Cd$_2$HgSSe$_2$ (Cmc2$_1$) by PET-MAD-S 1.6 (machine-learned potential) -> formation enthalpy -0.60 eV/atom